First-principles data

With r²SCAN+rVV10, we obtain for C$_2$H$_4$N$_3$O$_4$PZn [No. 29] a hydrostatic bulk modulus of 33.2 GPa.

Calculations on Li$_2$Pb$_9$(P$_4$O$_{13}$)$_2$(P$_2$O$_7$)$_2$ [No. 2] with DFT (r2SCAN) yield an electron mass (at 15° from a) of 0.92 m_e, an electron mass (at 24° from the normal to the ac plane) of 1.6 m_e and an electron mass (at 13° from the normal to the ab plane) of 1.9 m_e.

Calculations on Ti8In4BN3 [P-3m1] with DFT (r2SCAN) yield a bulk modulus of 137 GPa.

Calculations on La2NiPt3Sn4 [P-4m2] with DFT (r2SCAN) yield an interband ε2 (3 eV) of 10 and an interband ε2 (5 eV) of 8.2.